Computed values

RbSrSb [P4/nmm]
functional: PBE
net magnetization: 0.00 Bohr magnetons per atom

Pd2ZnAl2 [P-3m1]
functional: r2SCAN
calculated density: 6.96 g/cm3
formation energy with respect to competing phases: 78 meV/atom
cohesive energy (E_coh): 4.04 eV/atom
Fermi-level density of states: 0.32 per eV per atom

LuMn6GaSi5 [P4mm]
functional: r2SCAN
net magnetization: 0.34 Bohr magnetons per atom

behierite (TaBO4)
functional: r2SCAN
net magnetization: 0.00 Bohr magnetons per atom